compound, symmetry, system, method, remark, result
MnFe₂Al, Fm3̄m, -, PBEsol+SOC, not the ground state, electronic density of states near the Fermi level (within about 0.2 eV) 1.753 states/eV per atom; largest atomic spin magnetic moment 1.872 μB; largest orbital moment magnitude on any atom 0.069 μB
ZnSiN₂, R3̄m, -, PBEsol on HSE06 bands + spin-orbit coupling, doubtful, isotropic average of the electron mobility at T = 300 K 135.2 cm² V⁻¹ s⁻¹; ab-plane electron mobility μ_e at T = 300 K 130.0 cm² V⁻¹ s⁻¹; mobility of electrons parallel to the c axis at T = 300 K 145.7 cm² V⁻¹ s⁻¹
AgLaCuGa₂, I4̄m2, -, GGA-PBEsol, -, formation energy per atom -0.42 eV per atom
Sr2Cu3Ge, R-3m, -, GGA-PBEsol, -, "bulk resistivity × MFP, basal plane 16.48 10⁻¹⁶ Ω m²; (ρλ)_c 10.18 10⁻¹⁶ Ω m²; ν (Hill average) 0.304; longitudinal sound speed in the polycrystalline material 3.950 km/s; polycrystalline shear wave velocity 2.095 km/s; elastic-constant Debye temperature T_D 260.9 K"
CoNiAl₂, Cm, -, r2SCAN meta-GGA, -, "⟨d_NN⟩ (Co site, 13-fold coordination) 2.603 angstrom"
CaRhO₆Cl, P312, -, r2SCAN meta-GGA, -, formation energy per atom -0.75 eV per atom
PbSe2, Pa-3, -, GFN1-xTB (tight binding), without LO-TO splitting, top zone-centre optical mode 294 cm^-1
W₂TiC₃, Cm, -, r2SCAN meta-GGA, -, electron-phonon coupling parameter 0.591; mean free path of electrons at 300 K 3.114 nm
Zr₃TaN, Pm3̄m, -, PET-OMAD-S (machine-learned potential), -, G_VRH 62.09 GPa; Young's modulus (Voigt–Reuss–Hill average) 163.4 GPa; elastic stiffness c11 207.6 GPa; elastic stiffness c12 118.3 GPa; elastic stiffness c44 77.45 GPa; ν (Hill average) 0.316
Cd₂La₂Sb₂N, I4/mmm, -, r2SCAN+D3(BJ), -, V/N 25.4 Å3/atom
KNa₂POS₃, Cm, +3% isotropic strain within the (001) plane, r2SCAN meta-GGA, -, longest O–X distance (X = first-shell neighbor) 1.532 angstrom; ε_zz (z normal to the (001) plane) -5.923 %
TiGaSi, Cmcm, -, r2SCAN+SOC, -, V/N 14.9 Å3/atom